[LAK on r2SCAN geometries] In-Ga-Zn oxide (amorphous, 1:2:1 metal atomic ratio), O atom (neighbours In at 2.11 Å (which has 5 O), Zn at 2.13 Å (5 O), In at 2.16 Å (5 O), In at 2.23 Å (6 O); 3.18 Å from the defect) at an O vacancy holding one H (charge 0; as H on metal; the missing O was bonded to 1 In, 2 Ga and 1 Zn; nearest metals Ga at 1.8 Å, In at 1.9 Å, Zn at 2.6 Å, Ga at 2.6 Å and In at 3.6 Å) (remark: not checked against measurements; a learned potential made the glass; this form is never the stable one in HSE06): isotropic ¹⁷O hyperfine coupling = -28.4 MHz, principal ¹⁷O hyperfine value (smallest in size) = -18.6 MHz, principal ¹⁷O hyperfine value (middle in size) = -18.8 MHz, principal ¹⁷O hyperfine value (largest in size) = -47.8 MHz
[HSE06 on r2SCAN geometries] In-Ga-Zn oxide (amorphous, 4:2:3 metal atomic ratio), O atom (neighbours Ga at 1.93 Å (which has 5 O), Zn at 1.94 Å (4 O), Ga at 2.03 Å (5 O), In at 2.29 Å (4 O); 3.26 Å from the defect) at an O vacancy holding one H (charge 0; as H on metal; the missing O was bonded to 3 In; nearest metals In at 2.1 Å, In at 2.2 Å, In at 2.3 Å, Ga at 3.0 Å and Zn at 3.4 Å) (remark: not checked against measurements; a learned potential made the glass; it may ionize in a larger cell; this form is never the stable one in HSE06): isotropic ¹⁷O hyperfine coupling = -147 MHz, principal ¹⁷O hyperfine value (smallest in size) = -134 MHz, principal ¹⁷O hyperfine value (middle in size) = -134 MHz, principal ¹⁷O hyperfine value (largest in size) = -171 MHz
[r²SCAN] amorphous Ga-Zn oxide (Ga:Zn = 5:1), O atom (neighbours Ga at 1.84 Å (which has 3 O), Ga at 1.86 Å (4 O), Zn at 2.04 Å (5 O); 3.13 Å from the defect) at an O vacancy holding one H (charge 0; as H on metal; the missing O was bonded to 3 Ga; nearest metals Ga at 1.5 Å, Ga at 2.9 Å, Ga at 3.1 Å, Ga at 3.2 Å and Ga at 3.3 Å) (remark: not checked against measurements; a learned potential made the glass; this form is never the stable one in HSE06): isotropic ¹⁷O hyperfine coupling = -57.1 MHz, principal ¹⁷O hyperfine value (smallest in size) = -43.0 MHz, principal ¹⁷O hyperfine value (middle in size) = -43.3 MHz, principal ¹⁷O hyperfine value (largest in size) = -85.0 MHz
[r²SCAN] amorphous In-Ga-Zn oxide (In:Ga:Zn = 2:3:1), O atom (neighbours Ga at 1.89 Å (which has 3 O), Ga at 1.98 Å (5 O), Zn at 2.04 Å (4 O), Zn at 2.24 Å (5 O); 3.48 Å from the defect) at an O vacancy holding one H (charge 0; as H on metal; the missing O was bonded to 2 In, 1 Ga and 1 Zn; nearest metals In at 2.0 Å, Zn at 2.2 Å, Ga at 2.4 Å, In at 2.9 Å and Ga at 3.5 Å) (remark: not checked against measurements; a learned potential made the glass; it may ionize in a larger cell; this form is never the stable one in HSE06): isotropic ¹⁷O hyperfine coupling = -65.0 MHz, principal ¹⁷O hyperfine value (smallest in size) = -45.0 MHz, principal ¹⁷O hyperfine value (middle in size) = -46.0 MHz, principal ¹⁷O hyperfine value (largest in size) = -105 MHz
[HSE06 on r2SCAN geometries] amorphous InGaZnO4 of low density (5.24 g/cm³), O atom (neighbours Zn at 1.97 Å (which has 4 O), In at 2.14 Å (3 O), In at 2.19 Å (6 O), In at 2.25 Å (5 O); 2.92 Å from the defect) at an O vacancy holding one H (charge 0; as H on metal; the missing O was bonded to 2 In and 2 Zn; nearest metals Zn at 1.8 Å, Zn at 2.0 Å, Ga at 3.3 Å, In at 3.3 Å and In at 3.4 Å) (remark: not checked against measurements; a learned potential made the glass; it may ionize in a larger cell; this form is never the stable one in HSE06): isotropic ¹⁷O hyperfine coupling = -116 MHz, principal ¹⁷O hyperfine value (smallest in size) = -97.0 MHz, principal ¹⁷O hyperfine value (middle in size) = -97.0 MHz, principal ¹⁷O hyperfine value (largest in size) = -155 MHz
[LAK on r2SCAN geometries] amorphous In-Ga-O with In:Ga = 1:1, O atom (neighbours Ga at 1.84 Å (which has 3 O), Ga at 1.87 Å (5 O), In at 2.18 Å (5 O); 3.15 Å from the defect) at an O vacancy holding one H (charge 0; as H on metal; the missing O was bonded to 1 In and 2 Ga; nearest metals Ga at 1.8 Å, In at 2.1 Å, Ga at 2.8 Å, In at 3.5 Å and Ga at 3.7 Å) (remark: not checked against measurements; a learned potential made the glass; it may ionize in a larger cell; this form is never the stable one in HSE06): isotropic ¹⁷O hyperfine coupling = -59.6 MHz, principal ¹⁷O hyperfine value (smallest in size) = -48.3 MHz, principal ¹⁷O hyperfine value (middle in size) = -49.1 MHz, principal ¹⁷O hyperfine value (largest in size) = -81.5 MHz
[r²SCAN] amorphous-phase Ga2O3, O atom (neighbours Ga at 1.79 Å (which has 3 O), Ga at 1.90 Å (5 O), Ga at 2.21 Å (5 O); 2.64 Å from the defect) at an O vacancy with one H 2.1 Å away (charge 0; as H on metal; the missing O was bonded to 3 Ga; the metals nearest to the vacant site are Ga at 1.1 Å, Ga at 1.8 Å, Ga at 3.0 Å, Ga at 3.5 Å and Ga at 3.7 Å) (remark: not checked against measurements; a learned potential made the glass; this form is never the stable one in HSE06): isotropic ¹⁷O hyperfine coupling = -36.6 MHz, principal ¹⁷O hyperfine value (smallest in size) = -17.9 MHz, principal ¹⁷O hyperfine value (middle in size) = -18.8 MHz, principal ¹⁷O hyperfine value (largest in size) = -73.0 MHz
[r²SCAN] amorphous In-Zn oxide (In:Zn = 5:1), O atom (neighbours In at 2.04 Å (which has 3 O), In at 2.07 Å (6 O), In at 2.17 Å (6 O); 4.67 Å from the defect) at an O vacancy holding one H (charge 0; as H on metal; the missing O was bonded to 4 In; nearest metals In at 1.8 Å, In at 2.4 Å, In at 2.7 Å, In at 2.7 Å and Zn at 3.4 Å) (remark: not checked against measurements; a learned potential made the glass; it may ionize in a larger cell; this form is never the stable one in HSE06): isotropic ¹⁷O hyperfine coupling = -31.6 MHz, principal ¹⁷O hyperfine value (smallest in size) = -20.0 MHz, principal ¹⁷O hyperfine value (middle in size) = -20.0 MHz, principal ¹⁷O hyperfine value (largest in size) = -54.9 MHz